- Mg6GaGe2 in P-62m, (10-12) surface: r²SCAN+rVV10 (remark: perhaps lowered by a distortion) specific surface energy 0.97 J/m2